First-principles data

Within r2SCAN+rVV10, the etch step Br2(g) → Br (on 1 N) + Br (on 1 Si), with the surface's N-Si parted (Br2 breaking its Br-Br bond) on bare β-Si3N4(10-10) (1.32 nm² cell) (remark: not checked against measurements) is found to have a reaction energy (from the separated reactants to the product) of -3.47 eV.